Calculated properties

Calculations on the Ca–W complex (Ca_Hf–W_Hf) in monoclinic hafnium(IV) oxide [#14] (charge +1, spin 1/2, about C1 symmetry, nucleus: Hf with 7 O at 2.04 to 2.23 Å, 2.22 Å from the atom with the most spin) with r²SCAN on HSE06 geometries (remark: this charge is never the stable one) yield a spin-up minus spin-down electron count in the atom's Voronoi cell of -0.012 electrons.

With r²SCAN on HSE06 geometries, we obtain for the Au–Sb complex (Au_Si–Sb_Si) in diamond cubic elemental silicon [#227] (charge -1, spin 1/2, about Cs symmetry, nucleus: Si with 4 Si at 2.36 to 2.37 Å, 3.8 Å from the atom with the most spin, mean of 2 alike) a spin-up minus spin-down electron count in the atom's Voronoi cell of 0.039 electrons.